silicon carbodiimide nitride [Aea2, no. 41], Mn$_\text{Si}$; HSE06; shortest Mn–N separation, defect charge +1 1.71 Å; displacement of Mn from the lattice site in charge state +1 0.05 Å; shortest Mn–N separation, defect charge 0 1.81 Å; displacement of Mn from the lattice site in charge state 0 0.16 Å; shortest Mn–N separation, defect charge -1 1.90 Å; displacement of Mn from the lattice site in charge state -1 0.22 Å